Computed values

amorphous In-Ga-O with In:Ga = 1:5, Ga atom (bonded to 4 O; 3.82 Å from the defect) at an O vacancy holding one H (charge -1; as H on metal; the missing O was bonded to 1 In and 2 Ga; nearest metals Ga at 1.3 Å, Ga at 2.0 Å, In at 2.2 Å, Ga at 3.5 Å and Ga at 3.6 Å)
functional: r2SCAN
remark: such values missed their lab check; a learned potential made the glass; metals trap two of the electrons, and in HSE06 such forms are almost never as stable as charge +1
⁷¹Ga quadrupole coupling constant (C_Q): 15.5 MHz
electric field gradient asymmetry parameter: 0.45

amorphous Ga-Zn-O with Ga:Zn = 5:1, Ga atom (bonded to 4 O; 3.07 Å from the defect) at an O vacancy (charge +2; the missing O was bonded to 3 Ga; nearest metals Ga at 2.0 Å, Ga at 2.2 Å, Ga at 2.2 Å, Ga at 3.1 Å and Ga at 3.6 Å)
functional: HSE06 on r2SCAN geometries
remark: such values missed their lab check; a learned potential made the glass
⁷¹Ga quadrupole coupling constant (C_Q): -24.9 MHz

amorphous Ga-Zn-O with Ga:Zn = 1:1, Ga atom (bonded to 4 O at 1.80 to 1.92 Å), no defects, quench #6
functional: r2SCAN with semicore states
remark: such values missed their lab check; a learned potential made the glass
⁷¹Ga quadrupole coupling constant (C_Q): -15.4 MHz